When a free-standing (100) film of 3 cation layers cut from polar orthorhombic (Pca21) ZrO2 (polar axis c, bare) is calculated with r2SCAN+rVV10 (remark: not checked against measurements; it may have no barrier to the lower form; only metastable), the avg. O bond length (O CN = 2, lower-E_vac side) is 2.03 angstrom, the Bader charge averaged over O sites bound to 2 cations on the face of lower vacuum level is -1.27 e, the avg. O bond length (O CN = 3, lower-E_vac side) is 2.10 angstrom and the Bader charge averaged over O sites bound to 3 cations on the face of lower vacuum level is -1.34 e.